Pb7S4Se3 (space group R-3m), -2% axial strain in the [11-20] direction by DFT (PBE) -> strain-induced change in total energy 2.200 meV atom⁻¹, uniaxial normal stress (compression negative) -1.245 GPa